First-principles data

When the reaction O-[C3H9Si]* + Y(MeCp)3 → O-Y(MeCp)2* + [C3H9Si]MeCp (Y(MeCp)3 = tris(methylcyclopentadienyl)yttrium) at a full inhibitor layer of (dimethylamino)trimethylsilane (bound by SiMe3(NMe2) + H* → SiC3H9* + C2H7N; 2.8 per nm²) on a-SiO2 (4.1 OH/nm²) (1.45 nm² cell) is calculated with r2SCAN+rVV10 (remark: one patch of a glass that a learned potential made; the slab has a lower form), the d_TS(Si–C), reacting atoms is 2.22 Å, the d_TS(Y–O), reacting atoms is 2.51 Å, the d_TS(Si–O), reacting atoms is 1.99 Å, the shortest reacting Y–C bond distance in the transition-state structure, of 5 is 2.65 Å and the TS Y–C distance (reacting, longest of 5) is 3.25 Å.
When bis(ethylcyclopentadienyl)ruthenium adsorbed on a full inhibitor layer of 1,2-ethanedithiol (bound by ethanedithiol + NH2* → C2H5S2* + NH3; 3.4 per nm²) on non-crystalline Si3N4 with 4.3 surface NH2 and 4.3 surface NH per square nanometer (1.16 nm² cell, gas at 10 Pa) is calculated with transition-state theory on rev-vdW-DF2//r2SCAN+rVV10 (remark: not checked against measurements; crowded by its periodic images; one patch of a glass that a learned potential made; the reference layer relaxed to a lower form; the slab has a lower form; with estimated vibrations), the log10 θ_mol,eq (fractional, non-reactive) at 250 °C is -8.4.
When the reaction [C6H4N3]* + Hf(NMe2)4 → NMe2* + [C6H4N3]Hf(NMe2)3* (Hf(NMe2)4 = tetrakis(dimethylamido)hafnium) at a full inhibitor layer of benzotriazole (bound by benzotriazole + OH* → C6H4N3* + H2O; 4.2 per nm²), less one molecule per cell, on a-HfO2 (6.7 OH/nm²) (1.19 nm² cell, gas at 10 Pa) is calculated with transition-state theory on HSE06-D3(BJ)//r2SCAN+rVV10 (remark: not checked against measurements; from a constrained structure, not a true saddle; in the adsorbed product the ligand only bridges to the surface; one patch of a glass that a learned potential made; the product can fall back, so it assumes a further step that takes 1 s; the top is only an upper limit; the top may be a constrained point on the way into the layer; the top of the way in, as none of the reaction's own was located; with estimated vibrations), the log10 of the site-normalized net reaction rate in s⁻¹ at 150 °C, with competing channels neglected is -13.4, the log10 of the site-normalized net reaction rate in s⁻¹ at 250 °C, with competing channels neglected is -12.8 and the log10 of the site-normalized net reaction rate in s⁻¹ at 350 °C, with competing channels neglected is -14.0.
We ran rev-vdW-DF2//r2SCAN+rVV10 on MoO2Cl2 adsorbed on a full inhibitor layer of 2,2,6,6-tetramethyl-3,5-heptanedione (enol) (bound by Hthd → C11H19O2* + ½ H2; 1.7 per nm²) on bare TiN(100) (1.78 nm² cell) (remark: not checked against measurements; it binds more strongly between the inhibitors; its electronic state is in doubt; the adsorbed precursor is ionized, so this holds only at about one per cell) and found that its energy of molecular adsorption, with negative values meaning bound is -1.03 eV.
When the reaction Ru(tmm)(CO)3 → RuC6H6O2* + CO* (Ru(tmm)(CO)3 = tricarbonyl(trimethylenemethane)ruthenium) at a full inhibitor layer of butanethiol (bound by BuSH → C4H9S* + ½ H2; 5.0 per nm²) on Mo(110), with half a layer of O in threefold hollows (2×1) (1.82 nm² cell, gas at 10 Pa) is calculated with transition-state theory on r2SCAN+rVV10 (remark: not checked against measurements; a structure isn't fully relaxed; from a constrained structure, not a true saddle; the final products' energy is unknown; with estimated vibrations), the log10 of the site-normalized net reaction rate in s⁻¹ at 150 °C, with competing channels neglected is -39.9, the log10 of the site-normalized net reaction rate in s⁻¹ at 250 °C, with competing channels neglected is -32.5 and the log10 of the site-normalized net reaction rate in s⁻¹ at 350 °C, with competing channels neglected is -27.5.
When tetrakis(dimethylamido)hafnium adsorbed on a full inhibitor layer of aniline (bound by aniline → C6H6N* + ½ H2; 3.0 per nm²) on bare (111) face of rhodium (0.99 nm² cell) is calculated with transition-state theory on optB88-vdW//r2SCAN+rVV10 (remark: not checked against measurements; its electronic state is in doubt; r2SCAN+rVV10's magnetism here may be an artefact; with estimated vibrations), the Arrhenius activation energy E_a,des for desorption of the intact molecule, T = 250 °C is 1.22 eV, the base-10 logarithm of the rate constant for desorption of the intact molecule in s⁻¹ at 150 °C is 4.6, the base-10 logarithm of the rate constant for desorption of the intact molecule in s⁻¹ at 250 °C is 7.4 and the base-10 logarithm of the rate constant for desorption of the intact molecule in s⁻¹ at 350 °C is 9.2.
We ran rev-vdW-DF2//r2SCAN+rVV10 on the reaction C6H9* + H2O → hexyne + OH* at a full inhibitor layer of 3-hexyne (bound by hexyne → C6H9* + H*; 2.6 per nm²) on clean (001) surface of C54-type TiSi2 (1.57 nm² cell) (remark: r2SCAN+rVV10 missed its lab check on layers' densities and losses; the slab has a lower form) and found that its byproduct desorption energy, E_des is 1.58 eV.
We ran transition-state theory on rev-vdW-DF2//r2SCAN+rVV10 on Si2Cl6 adsorbed on a full inhibitor layer of butanethiol (bound by BuSH → C4H9S* + ½ H2; 6.1 per nm²) on bare W(110) (1.48 nm² cell, gas at 10 Pa) (remark: not checked against measurements; with estimated vibrations) and found that its log10 θ_mol,eq (fractional, non-reactive) at 400 °C is -11.6.
We ran HSE06-D3(BJ)//r2SCAN+rVV10 on the reaction Si-H* + Ru(tmm)(CO)3 → Si-Ru(CO)3(tmm·H)* (Ru(tmm)(CO)3 = tricarbonyl(trimethylenemethane)ruthenium) on (2×1)-reconstructed Si(100) with each dimer capped by one NH2 and one H (NH2 groups all on the same side of the row) (1.18 nm² cell) (remark: r2SCAN+rVV10 missed its lab check on barriers; from a constrained structure, not a true saddle) and found that its activation energy from the adsorbed state is 1.77 eV and its ΔE_TS (vs. separated reactants) is 1.18 eV.
When the reaction [C3H9O3Si]* + Ru(tmm)(CO)3 → [C3H9O3Si]Ru(tmm)(CO)2* + CO (Ru(tmm)(CO)3 = tricarbonyl(trimethylenemethane)ruthenium) at a full inhibitor layer of trimethoxy(propyl)silane (bound by Si(nPr)(OMe)3 → SiC6H15O3* + ½ H2; 1.4 per nm²) on bare (0001) face of cobalt (1.47 nm² cell) is calculated with r2SCAN+rVV10 (remark: not checked against measurements; from a constrained structure, not a true saddle; the true top may be higher), the ΔE_TS (vs. separated reactants) is 1.88 eV and the activation energy from the adsorbed state is 2.42 eV.
When the reaction HfCp(OMe)3 → Hf(C5H5)(OMe)2* + OMe* (HfCp(OMe)3 = (cyclopentadienyl)trimethoxohafnium) at a full inhibitor layer of acetylacetone (enol) (bound by Hacac → C5H7O2* + ½ H2; 2.7 per nm²), less one molecule per cell, on bare Cu(111) (1.48 nm² cell, gas at 10 Pa) is calculated with transition-state theory on rev-vdW-DF2//r2SCAN+rVV10 (remark: not checked against measurements; a lower path may exist; the inhibitors move aside, over an unknown barrier; with estimated vibrations), the Arrhenius activation energy for reaction from the adsorbed state (250 °C) is 0.74 eV, the log10[k(250 °C)/s⁻¹] for the adsorbed precursor state reacting is 6.0, the log k_b (base 10, backward reaction, s⁻¹) at 250 °C is 11.7 and the log10 of forward reaction events per site per second at 250 °C, disregarding the reverse reaction is -6.8.
We ran HSE06-D3(BJ)//r2SCAN+rVV10 on the reaction O-H* + Ru(EtCp)2 → O-Ru(EtCp)* + EtCpH (Ru(EtCp)2 = bis(ethylcyclopentadienyl)ruthenium) at a full inhibitor layer of butylphosphonic acid (bound by BuPO3H2 + OH* → PC4H10O3* + H2O; 3.4 per nm²), less one molecule per cell, on a-MoO3 surface (4.1 OH nm⁻²) representing the native oxide of molybdenum (1.46 nm² cell) (remark: not checked against measurements; a spectator ligand has slipped on or left its metal; a structure isn't fully relaxed; its electronic state is in doubt; one patch of a glass that a learned potential made; the reference layer relaxed to a lower form) and found that its final-state energy with products adsorbed, relative to reactants at infinite separation is 1.74 eV.
We ran transition-state theory on optB88-vdW//r2SCAN+rVV10 on the reaction [C4H11O3P]* + Ru(tmm)(CO)3 → [C4H11O3P]Ru(tmm)(CO)2* + CO (Ru(tmm)(CO)3 = tricarbonyl(trimethylenemethane)ruthenium) at a full inhibitor layer of butylphosphonic acid (bound by BuPO3H2 + OH* → PC4H10O3* + H2O; 3.8 per nm²), less one molecule per cell, on OH-terminated disordered RuO2 layer on Ru(0001) at 3.8 OH/nm², modelling native ruthenium oxide (1.57 nm² cell, gas at 10 Pa) (remark: not checked against measurements; an unconfirmed saddle; its electronic state is in doubt; one patch of a glass that a learned potential made; the reference layer relaxed to a lower form; with estimated vibrations) and found that its Arrhenius activation energy for reaction from the adsorbed state (250 °C) is 1.69 eV, its log10[k(250 °C)/s⁻¹] for the adsorbed precursor state reacting is -3.8, its log k_b (base 10, backward reaction, s⁻¹) at 250 °C is 9.5 and its log10 of the reactive sticking coefficient at 250 °C is -15.0.
We ran transition-state theory on rev-vdW-DF2//r2SCAN+rVV10 on the reaction [C2H3O2]* + CoCp2 → C5H5* + [C2H3O2]Co(C5H5)* (CoCp2 = bis(cyclopentadienyl)cobalt) at a full inhibitor layer of acetic acid (bound by AcOH → C2H3O2* + ½ H2; 7.6 per nm²) on bare Ru(0001) (1.57 nm² cell, gas at 10 Pa) (remark: not checked against measurements; from a constrained structure, not a true saddle; with estimated vibrations) and found that its Arrhenius activation energy for reaction from the adsorbed state (250 °C) is 5.43 eV, its log10[k(250 °C)/s⁻¹] for the adsorbed precursor state reacting is -40.5 and its log10 of the reactive sticking coefficient at 250 °C is -55.2.
When MoCl5 adsorbed on Si0.5Ge0.5(100) terminated with OH on the Si atom and H on the Ge atom of every dimer, on alternate sides of the row (1.22 nm² cell) is calculated with transition-state theory on r2SCAN+rVV10 (remark: not checked against measurements; one random arrangement of the alloy), the Arrhenius activation energy E_a,des for desorption of the intact molecule, T = 250 °C is 1.56 eV, the log10 of the pre-exponential for desorption of the adsorbed molecule without reaction, in s⁻¹, at 250 °C is 17.3, the base-10 logarithm of the rate constant for desorption of the intact molecule in s⁻¹ at 150 °C is -1.3, the base-10 logarithm of the rate constant for desorption of the intact molecule in s⁻¹ at 250 °C is 2.3, the base-10 logarithm of the rate constant for desorption of the intact molecule in s⁻¹ at 350 °C is 4.7 and the base-10 logarithm of the rate constant for desorption of the intact molecule in s⁻¹ at 450 °C is 6.4.
We ran transition-state theory on HSE06-D3(BJ)//r2SCAN+rVV10 on the reaction Ru(EtCp)* + H2 → RuH(EtCp)* + H* (with that H on an atom that held the fragment) on a-Ta2O5/O-Ru(EtCp)* with 4.7 OH nm⁻², formed via O-H* + Ru(EtCp)(dmpd) → O-Ru(EtCp)* + Hdmpd (1.27 nm² cell, gas at 10 Pa) (remark: not checked against measurements; a bond of the adsorbed molecule is much longer than in the gas; one patch of a glass that a learned potential made; the precursor's own reaction is doubtful; the product can fall back, so it assumes a further step that takes 1 s; the slab has a lower form) and found that its log10 of the site-normalized net reaction rate in s⁻¹ at 150 °C, with competing channels neglected is -13.4, its log10 of the site-normalized net reaction rate in s⁻¹ at 250 °C, with competing channels neglected is -12.9, its log10 of the site-normalized net reaction rate in s⁻¹ at 350 °C, with competing channels neglected is -12.5 and its log10 of the site-normalized net reaction rate in s⁻¹ at 450 °C, with competing channels neglected is -12.3.
We ran transition-state theory on r2SCAN+rVV10 on the reaction C6H11* + H2O → C6H12O + H* at a full inhibitor layer of 3-hexyne (bound by hexyne + H* → C6H11*; 2.7 per nm²) on a-WO3 surface (4.1 OH nm⁻²) representing the native oxide of tungsten (1.46 nm² cell, gas at 10 Pa) (remark: this method missed its lab check on layers' densities and losses; an approximate top, which may be no true saddle; one patch of a glass that a learned potential made; the loss may only thin the layer; with estimated vibrations) and found that its log10 of the site-normalized net reaction rate in s⁻¹ at 150 °C, with competing channels neglected is -20.0, its log10 of the site-normalized net reaction rate in s⁻¹ at 250 °C, with competing channels neglected is -15.7, its log10 of the site-normalized net reaction rate in s⁻¹ at 350 °C, with competing channels neglected is -12.8 and its log10 of the site-normalized net reaction rate in s⁻¹ at 450 °C, with competing channels neglected is -10.6.
We ran transition-state theory on rev-vdW-DF2//r2SCAN+rVV10 on the reaction HfCl4 → HfCl3* + Cl* on bare β-Mo2N(001) (1.44 nm² cell, gas at 10 Pa) (remark: this method missed its lab check on sticking probabilities; its electronic state is in doubt; r2SCAN+rVV10's magnetism here may be an artefact; the slab has a lower form) and found that its Arrhenius activation energy for reaction from the adsorbed state (250 °C) is 0.84 eV, its log10[k(250 °C)/s⁻¹] for the adsorbed precursor state reacting is 5.3 and its log10 of forward reaction events per site per second at 250 °C, disregarding the reverse reaction is 4.1.
We ran transition-state theory on ωB97M-V//r2SCAN+rVV10 on H2 adsorbed on a full inhibitor layer of 2,2,6,6-tetramethyl-3,5-heptanedione (enol) (bound by Hthd + OH* → C11H19O2* + H2O; 1.8 per nm²) on amorphous Al2O3 with 7.2 OH per nm² (1.11 nm² cell, gas at 10 Pa) (remark: r2SCAN+rVV10 missed its lab check on layers' densities and losses; one patch of a glass that a learned potential made; the slab has a lower form) and found that its log10 θ_mol,eq (fractional, non-reactive) at 250 °C is -7.7.
When the reaction C6H11O* + H2 → C6H12O + H* at a full inhibitor layer of 3-hexyne (bound by hexyne + H* → C6H11*; 2.8 per nm²) on w-CoO(0001) with a bridging OH density of 5.7 × 10¹⁴ cm⁻² (Co native oxide model) (1.40 nm² cell) is calculated with HSE06-D3(BJ)//r2SCAN+rVV10 (remark: r2SCAN+rVV10 missed its lab check on layers' densities and losses), the activation energy from the adsorbed state is 0.98 eV, the ΔE_TS (vs. separated reactants) is 0.92 eV, the final-state energy with products adsorbed, relative to reactants at infinite separation is 0.86 eV, the net reaction energy with reactants and products at infinite separation is 1.82 eV, the ΔE_rxn (separated reactants → separated products, surface annealed) is 1.46 eV and the byproduct desorption energy, E_des is 0.96 eV.